First-principles data

crystal & system & method & remark & result \\
\hline
O_i near the SiO₂/4H-SiC interface on the polar c-plane faces & 4.9 Å into 4H-SiC from interface 2, C face (0001̄) of 4H-SiC against SiO₂, bonded to 1 C + 2 Si at charge +2 and to 3 Si at charge -2 & HSE06 & one site in one model; this method missed its lab check & transition level above valence band of amorphous SiO2 (0/-2) 5.23 eV; transition level below conduction band of amorphous SiO2 (0/-2) 2.25 eV \\
near-interface V_Ga for SiO₂ on polar-face Al₀.₂₅Ga₀.₇₅N & 5.8 Å deep in Al₀.₂₅Ga₀.₇₅N, measured from interface 1 (metal-polar (0001) face of Al₀.₂₅Ga₀.₇₅N against SiO₂), 4 N neighbours & HSE06 & one site in one model; the defect moves or rebonds away from this site; includes a wider rearrangement of the stack; not converged with the cell's size; an unsure charge correction; this method missed its lab check & transition level above valence band of amorphous SiO2 (+3/0) 1.89 eV; transition level below conduction band of amorphous SiO2 (+3/0) 5.59 eV \\